First-principles data

diamond cubic Si (Fd-3m), N on Si's site, charge -1, N relaxed off the site, no free-carrier scattering by r²SCAN + T-matrix and Boltzmann transport (remark: this method missed its lab check on dopants that give free carriers; rough, as it's largely extrapolated to long waves) => κ_L at 300 K with 1 × 10²¹ defects/cm³ 25.1 W/(m K)
the aqueous cleavage of the Si-O bond of Si(OSiH3)2F-OSiH3 (a cluster model of SiO2) by water (helped by H2PO4⁻), 3 further explicit waters, etchant at 1 mol/L, associative path by r²SCAN-D4/SMD//B3LYP-D4 (remark: this method missed its lab check) => overall free-energy barrier ΔG‡ (25 °C, largest climb from the reactants or any earlier minimum) 51.5 kJ mol⁻¹, log10(k_Eyring/s⁻¹) per bond at 25 °C with 1 mol/L etchant 3.8
aqueous SiH2(OH)-SiH2CH3, before any attack on the bond shown by the dash by B3LYP-D4/C-PCM => Si–Si_LG distance (LG: leaving group) 2.350 Å
LiZnGe (P-6m2), r2SCAN structure by r²SCAN + spin-orbit coupling => ⟨v_F⟩ 8.34 ×10⁵ m/s